{"compound": "SiO2 (amorphous, surface OH: 4.1 nm⁻²)", "system": "band of the antisymmetric Si-O stretch of O bonded to two Si (one mode per cell) at the reacting site after the step O-H* + Si(nPr)(OMe)3 → O-Si(nPr)(OMe)2* + MeOH, cell area 1.5 nm²", "method": "PBEsol", "remark": "not checked against measurements; one small patch, and a learned potential made the glass; the product may have lower forms; rough, from few k-points", "total in-plane IR intensity per cell (both components added) [km/mol]": 98}
{"compound": "Si(100)-(2×1), with one H on each dimer atom", "system": "band of the Si-C stretch of CH2 bonded to C and Si (mixed with the skeletal bend at Si bonded to C, two Cl and Si; one mode per cell) at the reacting site after the step Si-H* + Si(nPr)Cl3 → Si-Si(nPr)Cl2* + HCl, 1.2 nm² cell", "method": "r²SCAN+rVV10", "remark": "not checked against measurements; this method's intensities are noisy on Si and Ge, and weak ones by twofold or more; the product may have lower forms", "IR intensity per cell with the field normal to the surface [km/mol]": 8.0}